{"compound": "gas-phase EI fragmentation pathway SiH2(CO) + e⁻ → [SiH2]⁺ + CO + 2e⁻", "method": "PBE0-D3(BJ)//ωB97X-D3(BJ)", "remark": "not checked against measurements", "thermochemical threshold energy at 0 K [eV]": 10.28}